With r2SCAN+rVV10, we obtain for the band of the bend of CH bonded to two C, Ir and Pt (mixed with the C-C stretch of CH bonded to two C, Ir and Pt; C-C stretch of C bonded to three C and Pt; the highest in wavenumber of 5 such; one mode per cell) at the reacting site after the step Pt(MeCp)Me3 → C9H15Pt* + H* (Pt(MeCp)Me3 dissociates at a C-H bond of the ring's methyl) on adsorbate-free Ir(111) (1.0 nm² surface cell) (remark: such values missed their lab check in r2SCAN+rVV10; the product may have lower forms) a harmonic wavenumber of 1300 cm-1 and a harmonic frequency ω of the deuterated analog (D for H) of 1251 cm-1.

Calculations on a vacancy of N next to interstitial H in wurtzite AlN (P63mc) (charge -2, Cs symmetry, local vibrational mode: the 2nd highest of 3) with PBEsol at r2SCAN's lattice yield a harmonic wavenumber of 1401 cm-1.

With r2SCAN+rVV10, we obtain for the band of the bend of OH bonded to Ga and In (the lower in wavenumber of 2 such; one mode per cell) at the reacting site after the step O-H* + HfCl4 → O-HfCl3* + HCl on InGaZnO4 (amorphous, surface OH: 6.9 nm⁻²) (1.2 nm² surface cell) (remark: such values missed their lab check in r2SCAN+rVV10; one small patch, and a learned potential made the glass; the product may have lower forms) a harmonic wavenumber of 851 cm-1.

Calculations on the band of the C-H stretch of CH bonded to two C and Hf (10 modes per cell) at the reacting site after the step O-H* + HfCp2Me2 → O-Hf(C5H5)2Me* + CH4 on α-cristobalite SiO2(101) with 4.9 single silanols per nm² (1.6 nm² cell) with rev-vdW-DF2 (remark: such values missed their lab check in r2SCAN+rVV10; the product may have lower forms) yield an intensity-weighted band center in the harmonic approximation of 3150 cm-1.

Calculations on the vacancy–Si complex (v_{Hf}–Si_{Hf}) in orthorhombic HfO2 (No. 29) (charge -4, C1 symmetry, local vibrational mode: the 3rd highest of 3, mostly of atoms other than the defect's Si) with HSE06 at r2SCAN's lattice (remark: its lab check passed, but had no case like this; may lie within the host's longitudinal optical band) yield a harmonic wavenumber of 842 cm-1.

Calculations on the Sn–P complex (Sn_{Ge}–P_{Ge}) in Ge (at the measured lattice, charge +1, C3v symmetry, local vibrational mode: the 2nd highest of 2) with DFT-HSE06 yield a harmonic wavenumber for a supercell of 64 lattice sites with single-k-point sampling of 349 cm-1.

With DFT-r2SCAN, we obtain for N on O's site next to interstitial Zn in wurtzite ZnO (P63mc) (charge +1, C1 symmetry, local vibrational mode: the 3rd highest of 3 found about its light atoms, mostly of atoms other than the defect's N, in a phonon gap) (remark: its lab check passed, but had no case like this) a harmonic wavenumber of 285 cm-1.

With r2SCAN+rVV10, we obtain for the band of the rock of CH3 bonded to N (the 3rd highest in wavenumber of 3 such; one mode per cell) at the reacting site after the step SiMe3(NMe2) → SiMe3* + NMe2* on bare W(110) (1.1 nm² cell) (remark: such values missed their lab check in r2SCAN+rVV10; the product may have lower forms) a harmonic wavenumber of 1074 cm-1 and a harmonic frequency ω of the deuterated analog (D for H) of 828 cm-1.

With DFT-r2SCAN, we obtain for a pair made of a C self-interstitial and substitutional vanadium on the Si site in 4H-SiC (4H polytype, charge 0, Cs symmetry, local vibrational mode: the 3rd highest of 3, mostly of atoms other than the defect's C, in a phonon gap) (remark: its lab check passed, but had no case like this) a harmonic wavenumber of 665 cm-1, a harmonic wavenumber ν̃ with the defect's carbon-12 atom replaced by carbon-13 of 663 cm-1 and a wavenumber ν̃ in the harmonic approximation (C-13 replacing one C-12 atom 1.35 Å away from the defect's C) of 653 cm-1.

Calculations on the band of the symmetric Si-Cl stretch of Cl bonded to Si (one mode per cell) at the reacting site after the step SiHCl3(g) → SiHCl2* + Cl* (at two bonded surface atoms (bare Ge and bare Ge)) on otherwise H-saturated Si(110) surface (1.3 nm² surface cell) with rev-vdW-DF2 (remark: the product may have lower forms) yield a harmonic wavenumber of 497 cm-1.

Calculations on the band of the rock of SiH2 bonded to C and Si (mixed with the motion of the slab's own bonds; Si-Si stretch of SiH2 bonded to C and Si; one mode per cell) at the reacting site after the step SiH3CH3(g) → SiH2CH3* + H* (at the two atoms of one dimer (bare Si and bare Si)) on clean Si0.5Ge0.5(001)(2×1) (2.5 nm² surface cell) with rev-vdW-DF2 (remark: the product may have lower forms) yield a harmonic wavenumber of 434 cm-1.

With rev-vdW-DF2, we obtain for the band of the antisymmetric deformation of CH3 bonded to N (mixed with the umbrella of CH3 bonded to N; 4 modes per cell) at the reacting site after the step SiMe3(NMe2) → SiMe3* + NMe2* on bare hexagonal La2O3(0001) (1.2 nm² surface cell) (remark: such values missed their lab check in r2SCAN+rVV10; the product may have lower forms) an intensity-weighted band center in the harmonic approximation of 1439 cm-1.